First-principles data

## tetragonal La4ScAg (space group P4/mmm)
r²SCAN results
interband ε2 at 3 eV: 8.7
interband ε2 at 5 eV: 4.1

## monoclinic C15H16INO3 (space group P21)
r²SCAN+rVV10 results
m*h,b: 7.2 mₑ
hole effective mass mh* at 18° to the [101] axis: 17 mₑ
hole effective mass mh* at 7° to the [10−1] axis: 49 mₑ

## Y2AuSi (space group P21/m)
r²SCAN results
NN Au–Si separation: 2.74 Å
NN Y–Au separation: 3.00 Å

## K3BaPu2O9 (space group Cm)
r²SCAN shifted to the HSE06 gap results
589 nm refractive index along an indicatrix axis inclined at 23° to a: 2.14
refractive index nb at 589 nm: 2.16
n (λ = 589 nm, E at 23° to c): 2.18

## AuGeAs (space group C2)
r²SCAN results
effective mass of holes at 15° to the c-axis: 0.092 mₑ
m*h,b: 0.37 mₑ
m* of holes at 15° from the normal to (100): 2.1 mₑ

## Zr2GaC (space group R3m)
r²SCAN results
interband ε2 at 0.5 eV: 31
interband ε2 at 0.75 eV: 35
interband ε2 at 1 eV: 21
interband ε2 at 1.25 eV: 19
interband ε2 at 1.5 eV: 19
interband ε2 at 2 eV: 13

## monoclinic Cu2GaSe2S (space group Cc)
r²SCAN results
ΔHf: -0.5 eV atom⁻¹

## tetragonal CoPd12Au3 (space group P4/mmm)
HSE06 results
calculated Eg: 0.0 eV

## orthorhombic Ba3ScP3 (space group Pnma)
HSE06 results
calculated minimum direct band gap: 1.73 eV
calculated electronic band gap Eg with SOC included: 1.68 eV

## monoclinic Zn4V2O9 (space group P21)
r²SCAN results
incompressibility: 111 GPa

## Rb3KBi2O5 (space group Cm)
r²SCAN results
principal EFG component Vzz at the K site: -0.71 ×10²¹ V/m²
ηQ(K): 0.11
abs(CQ) for K: 1.04 MHz
frequency of the uppermost K NQR line: 0.522 MHz

## orthorhombic Fr2KAm2Si4O14 (space group Cmmm)
r²SCAN results
saturation magnetization: 0.28 T
P(EF): 100 %